DFT results

Sc5Te8 (#12), selenium atom occupying a tellurium lattice site (site 2 of 3), 1-in-16 replacement by HSE06 (remark: doubtful: it includes the strain energy of another functional's geometry) => substitutional energy -0.73 eV
NaAgN2O4 (#43), neutral nitrogen vacancy (site 2 of 2), cell size N_atoms = 32 by PBEsol => total magnetic moment per cell 1 μ_B, maximum local spin moment 0.373 μ_B